First-principles data

compound; symmetry; case; theory; remark; result
SrNiSi₂; -; (112̄0)-oriented slab, film thickness ~10 Å, plane indexed on the ordered lattice, Ir replacing the outermost Ni atoms; DFT (r2SCAN); -; work function Φ 3.41 eV
Pd6AuSn; P-6m2; -; mBEEF; doubtful: it includes the strain energy of another functional's geometry; ΔE_f -0.30 eV per atom
cubic LiTaCoAl(1 1 0) slab; F4̄3m; 4.2 Å thick layer; TASK; -; work function Φ 2.98 eV
orthorhombic Cd₂HgS₂Te; Imm2; neutral sulfur on the tellurium site, 30-atom cell, μ_i = μ_i(pure element); MS2; doubtful: it includes the strain energy of another functional's geometry; energy of formation -0.16 eV
trigonal TaSn₃S₇Se; P3m1; neutral missing sulfur atom (site 5 of 7), 36-atom supercell; r²SCAN+D3(BJ); -; density of electronic states g(E) within roughly 0.4 eV on either side of the Fermi level 0.151 states/eV per atom
tetragonal CaCu₆As₂; P4/mmm; neutral arsenic on the copper site (12-fold site), 36-atom cell, μ_i = μ_i(pure element); DFT (PBEsol); -; energy of formation -0.31 eV
hexagonal Ti₂PtPdIn₂; P6̄m2; lead dopant on an indium site (next to 3 Pd, 2 Pt and 6 Ti), site fraction 1/12; DFT (PBEsol); doubtful; energy of substitution 0.75 eV
CuPt-ordered InGaSb2; R3m; (11-20) surface, 6.7 Å film; DFT (r2SCAN); -; "mean nearest-neighbor separation 2.701 angstrom; height difference between the highest and lowest nuclei in the film 5.186 angstrom; minimum interatomic distance 2.642 angstrom"
triclinic Ta₂WMoSe₈; P1; -; TM; -; density of electronic states g(E) within roughly 0.4 eV on either side of the Fermi level 0.494 states/eV per atom
monoclinic AlSiP; Cm; -; hybrid DFT (HSE06); -; calculated band-gap energy 1.74 eV
MgLa₂IrO₆; -; (010)-oriented slab, ca. 8 Å thick, outermost oxygen exchanged for selenium; DFT (PBEsol); -; net magnetic moment μ 0.03 μ_B/atom
Mo6CuPt; Pm-3; -; DFT (r2SCAN); -; B_0 268 GPa